Simulation summary

gaseous WSCl2, name: dichlorosulfidotungsten | ωB97M-V without VV10//ωB97X-D3(BJ) (remark: a ground state's spin is unsure) | molecular dipole moment: 0.06 D
tetragonal (P42/nmc) phase of HfO2 doped with Mn on 6.25% of cation sites, with 3.12% of the O sites vacant for charge compensation, fully relaxed Hf30Mn2O62 supercell, one special quasi-random structure | GGA-PBEsol (remark: not checked against measurements; the tetragonal cell is distorted, and is tetragonal only on average) | calculated energy gap (counting any defect levels): 1.99 eV
clean (110) surface of tungsten, reaction RuCpEt(CO)2 → C9H9O2Ru* + H* (by C-H scission; RuCpEt(CO)2 = dicarbonyl(cyclopentadienyl)(ethyl)ruthenium), lateral cell area: 1.13 nm² | rev-vdW-DF2//r²SCAN+rVV10 (remark: r2SCAN+rVV10 missed its lab check on barriers) | transition-state energy relative to the adsorbed state: 0.17 eV | transition-state level, with the zero of energy at the separated reactants: -3.73 eV
ZnO:S (P63mc, [S] = 1.2×10²¹ cm⁻³, 2.78% of O sites), periodic neutral impurities, r2SCAN lattice of the undoped host, spin-orbit coupling neglected | HSE06 on r²SCAN geometries (remark: not checked against measurements) | doping-induced valence band edge shift (aligned at the host cores): 0.190 eV | Bloch spectral weight of the VB edge: 60 % | S-projected weight of the valence-band edge: 16 % | EC(doped) − EC(undoped) with the host cores aligned: 0.090 eV | spectral weight PKm(k) of the conduction band edge state: 97 % | S contribution to the conduction band minimum: 1.4 %
zinc-blende GaP in F-43m, interstitial Cu, charge +1, no free-carrier scattering, 1e20 defects/cm³ | HSE06 (partly with r²SCAN force constants) + T-matrix and Boltzmann transport (remark: the same calculation in r2SCAN missed its lab check on dopants that give free carriers; the defect's scattering is probably a little low; may not be converged in the phonon mesh) | relative decrease in lattice thermal conductivity κL at 300 K: 66 % | thermal resistivity increment ΔW (300 K): 17 m K/kW
the Ti vacancy on Al/Ti-terminated L10 TiAl(101), ideal cut | RPBE (remark: not checked against measurements; uses lower magnetic states in which it wasn't relaxed) | E_form^eff (T = 300 °C, vs. bulk crystal at exact stoichiometry): 0.87 eV
second transition state in the aqueous cleavage of the Si-Si bond of Si(SiH3)2(OH)-SiH3 (a cluster model of silicon) by HF with HCl, 3 further explicit waters, etchant at 1 mol/L, its parts already together, associative path; at this point: Si-Si breaks and 2 H transfers | B3LYP-D4/C-PCM | Si–Si(leaving group) distance: 3.575 Å | imaginary frequency magnitude: 60 cm^-1
α-cristobalite SiO2(101) slab bearing 4.9 OCH3 per square nanometer of surface, band of the rock of CH3 bonded to O (16 modes per cell), lateral cell size 1.6 nm² | r²SCAN+rVV10 (remark: not checked against measurements) | absolute IR intensity A per cell (E-field perpendicular to the surface): 290 km/mol
freestanding (11-20)-oriented α-Al2O3 (corundum structure, R-3c) film 6 cation layers thick, Miller indices referred to a 4.8 × 4.8 × 13.0 Å cell, 2 HCl adsorbed per 36 Å² surface cell on each side | r²SCAN+rVV10 (remark: not checked against measurements) | specific surface energy (mean of both faces, relative to the crystal and free HCl at 0 K): 0.71 J m⁻² | excess energy over the bulk corundum-type α phase (space group R-3c) and isolated HCl at 0 K: 132.2 meV per cation | binding energy per adsorbed HCl relative to the pristine film (negative for favorable binding): -2.017 eV
[Zn(C2H3N3)2(H2O)4]²⁺ in aqueous solution, octahedral, singlet, ligand bound by 2 ring N, protonated at ring N ×2; ligand, in any protonation state: 1,2,4-triazole | B3LYP-D4/C-PCM with no outer waters | d(Zn–N_ring): 2.110 Å | Zn–OH2 bond length: 2.170 Å
B substitution for Si at the (114)[1-10] symmetric tilt GB in C11b-type WSi2, one impurity atom per 0.82 nm² | GGA-PBEsol (remark: not checked against measurements) | change in ideal work of separation per segregant atom, Rice-Wang thermodynamic model, segregant at its most favourable site on either fracture surface (negative if embrittling): 0.29 eV
InGaZnO4 (amorphous, low density, 5.53 g/cm³), O atom (bonded to 3 In and 1 Zn; 3.23 Å from the defect) at an O vacancy (charge 0; the missing O was bonded to 2 In and 1 Zn; nearest metals In at 1.6 Å, In at 1.9 Å, Zn at 3.4 Å, Zn at 3.4 Å and Zn at 3.5 Å) | HSE06 on r²SCAN geometries (remark: such values missed their lab check; a learned potential made the glass) | C_Q (e²qQ/h) of ¹⁷O: -1.68 MHz
180°-twisted SnS2 bilayer shifted halfway from AbC AcB to AbC BaC stacking, stacking read from the bottom up, capitals denote anions, electrostatically doped in a symmetric double-gate geometry, carrier temperature 300 K, ions clamped | rev-vdW-DF2 with spin-orbit coupling (remark: not checked against measurements) | electronic free energy relative to AbC AcB stacking with 3×10¹³ holes per cm²: 19.20 meV per unit cell | electronic free energy relative to AbC AcB stacking with 1×10¹³ holes per cm²: 19.31 meV per unit cell | electronic free energy relative to AbC AcB stacking with 0.3×10¹³ holes per cm²: 19.27 meV per unit cell | electronic free energy relative to AbC AcB stacking with no carriers: 19.25 meV per unit cell | electronic free energy relative to AbC AcB stacking with 0.3×10¹³ electrons per cm²: 18.96 meV per unit cell | electronic free energy relative to AbC AcB stacking with 1×10¹³ electrons per cm²: 18.37 meV per unit cell
Mn-decorated (10-13)[1-210] symmetric tilt grain boundary in hcp Ru, dopant on Ru site, 2.25 dopant atoms/nm² | LDA + Landauer transport (remark: the same calculation in r2SCAN missed its lab check on pure metals' clean boundaries; the functionals differ widely on the added resistance; what a magnetic solute adds depends strongly on the functional; may not be converged) | impurity-induced excess boundary resistance (resistance × area): 0.029 fΩ m² | area-normalized resistance: 0.348 fΩ m² | 1 − T̄ (T̄ = mean electron transmission probability): 37.9 % | Landauer conductance per unit area: 1.090 ×10¹⁵ S/m²
amorphous In-Ga-Zn-O (In:Ga:Zn = 1:1:4), In atom (bonded to 5 O; 3.86 Å from the defect) at interstitial H (charge +1; as a hydroxyl; nearest metals Zn at 2.3 Å, Ga at 2.4 Å, Ga at 2.7 Å, Zn at 2.8 Å and Zn at 3.2 Å) | r²SCAN (remark: not checked against measurements; a learned potential made the glass; includes a lasting rearrangement of the glass; without the cell's charged background, about 0.2 eV higher per unit of positive charge; with the core hole its sign may differ) | initial-state In 1s core-level shift (CLS) from the mean In binding energy in the defect-free film: 0.16 eV | initial-state In 1s core-level shift (CLS) from the same atom's binding energy in the pristine structure: 0.02 eV
hydroxylated monoclinic HfO2(-111), with 2.3 terminal OH and 2.3 bridging OH per nm², band of the bend of OH bonded to two Hf (the 3rd highest in wavenumber of 5 such; one mode per cell) at the reacting site after the step (O)2HfCl2* + H2O → (O)2HfCl(OH)* + HCl (earlier: HfCl4 binds at O-H and loses Cl as HCl, then the grafted group loses Cl as HCl to another O-H), 1.3 nm² cell | r²SCAN+rVV10 (remark: such values missed their lab check in r2SCAN+rVV10; the product may have lower forms) | harmonic wavenumber: 787 cm^-1 | ω_harm (D in place of H): 561 cm^-1
Be + K system (two neutral atoms in free space), spin-polarized (unrestricted), lowest state found | scalar-relativistic r²SCAN | spin-squared expectation value ⟨S²⟩ at 0.7 Å: 3.75 | spin-squared expectation value ⟨S²⟩ at 0.8 Å: 0.76 | spin-squared expectation value ⟨S²⟩ at 0.9 Å: 0.76 | spin-squared expectation value ⟨S²⟩ at 1 Å: 0.76 | spin-squared expectation value ⟨S²⟩ at 1.1 Å: 3.75 | spin-squared expectation value ⟨S²⟩ at 1.2 Å: 3.75
polar orthorhombic (Pca21) ZrO2 with Se on 1.56% of the anion sites, stress-free, Zr32O63Se cell | r²SCAN (remark: not checked against measurements) | average high-frequency dielectric constant ε∞: 5.19
FeB-type YNi in Pnma, no. 62, r2SCAN-relaxed structure, b < c < a | r²SCAN | ρ₀λ product along a (constant mean free path approximation): 13.7 ×10⁻¹⁶ Ω m² | (ρ₀λ)_b, constant mean free path: 11.9 ×10⁻¹⁶ Ω m² | resistivity–mean free path product for transport along c, constant-λ approximation: 25.4 ×10⁻¹⁶ Ω m² | ρλ product (constant mean free path, from the direction-averaged conductivity): 15.3 ×10⁻¹⁶ Ω m²
polar orthorhombic (Pca21) Hf0.5Zr0.5O2 with Sc on 6.25% of the cation sites and compensating vacancies on 1.56% of the O sites, (111) film at +2% biaxial strain, one quasi-random Hf15Zr15Sc2O63 cell, uniform polarization reversal with the polar and spacer layers swapping roles | LDA (remark: the same calculation in r2SCAN+rVV10 missed its lab check; real films switch at far lower fields) | intrinsic Ec from the steepest slope of the path (forward): 7.9 MV/cm | intrinsic coercive field from the maximum slope of the switching path, backward: 8.1 MV/cm
amorphous InZnO_x (In/Zn = 1/2), O atom (bonded to 2 In and 2 Zn; 3.04 Å from the defect) at interstitial H (charge -1; as H on metal; nearest metals Zn at 1.7 Å, Zn at 1.8 Å, In at 2.1 Å, Zn at 3.1 Å and Zn at 3.7 Å) | r²SCAN (remark: not checked against measurements; a learned potential made the glass; usually not the lowest form at this charge; without the cell's charged background, about 0.2 eV higher per unit of positive charge; with the core hole its sign may differ) | initial-state O 1s core-level shift (CLS) from the mean O binding energy in the defect-free film: 0.33 eV | initial-state O 1s core-level shift (CLS) from the same atom's binding energy in the pristine structure: -0.01 eV
Al2O3 on In-terminated InP(001), In atom (bonded to 4 P at 2.55 to 2.56 Å; 9.4 Å into the InP from the interface) in a stack | HSE06 ΔSCF (remark: atoms' shifts narrowly missed their lab check; one small model of the interface) | indium 3d binding energy minus its average over the interior of the InP: 0.00 eV
wurtzite GaN in P63mc, Sb on Ga's site, neutral, 1e20 defects/cm³ | HSE06 (partly with r²SCAN force constants) + T-matrix and Boltzmann transport (remark: the same calculation in r2SCAN missed its lab check) | avg. phonon-defect relaxation rate 1/τ_def (f = 1 THz): 0.28 ns⁻¹ | avg. phonon-defect relaxation rate 1/τ_def (f = 1.5 THz): 2.3 ns⁻¹ | avg. phonon-defect relaxation rate 1/τ_def (f = 2 THz): 18 ns⁻¹ | avg. phonon-defect relaxation rate 1/τ_def (f = 3 THz): 150 ns⁻¹ | avg. phonon-defect relaxation rate 1/τ_def (f = 4 THz): 67 ns⁻¹ | avg. phonon-defect relaxation rate 1/τ_def (f = 6 THz): 62 ns⁻¹
amorphous Ga-Zn oxide (Ga:Zn = 1:1), O atom (of a hydroxyl; neighbours Ga at 1.85 Å (which has 4 O), Zn at 2.03 Å (4 O), Zn at 2.47 Å (3 O); H at 0.977 Å; 0.98 Å from the defect) at interstitial H (charge -1; as a hydroxyl; nearest metals Ga at 2.5 Å, Ga at 2.5 Å, Zn at 2.5 Å, Zn at 2.6 Å and Zn at 2.8 Å) | LAK ΔSCF on r²SCAN geometries (remark: a learned potential made the glass; metals trap two of the electrons, and in HSE06 such forms are almost never as stable as charge +1; without the cell's charged background, about 0.2 eV higher per unit of positive charge) | XPS chemical shift ΔEb of the O 1s level relative to its mean in the defect-free film: 0.98 eV